First-principles data

TaNbC2 (space group P-6m2), (11-20) face, 3.7 Å film; DFT (LDA) (remark: doubtful); workfunction: 4.35 eV
Ti2SiGe (space group C2/m), (100) face, 4.3 Å film; DFT-PBEsol; workfunction: 3.72 eV
rock-salt YN (space group Fm-3m), (110) face, 5.2 Å film; DFT-PBE; workfunction: 2.80 eV
FeNiB2 (space group Pmn21), (100) face, 6.1 Å film; DFT-PBE (remark: doubtful); workfunction: 5.07 eV